Calculated properties

Task: estimate the HSE06 result for Y<sub>2</sub>Sc<sub>3</sub>AgSe<sub>8</sub> (R3m).
Answer: formation energy -1.80 eV atom⁻¹

Task: estimate the PBEsol result for BaMn<sub>2</sub>PAs (I4mm).
Answer: isotropic aggregate V<sub>S</sub> 2.767 km/s and Debye temperature Θ<sub>D</sub> from the average sound velocity 346.2 K